Calculated properties

* TlSbO3 in P-31c: DFT-HSE06 calculated minimum vertical gap between the valence and conduction bands 3.53 eV
* Ruddlesden-Popper Sr2MnO4: r²SCAN+rVV10 calculated minimum vertical gap between the valence and conduction bands 1.23 eV